Compound & Case & Theory & Defect formation energy [eV] \\
\hline
CsCl-type RuAl & neutral interstitial C, in the ruthenium-rich limit, using a cell of 32 atoms & r2SCAN meta-GGA & 1.2 \\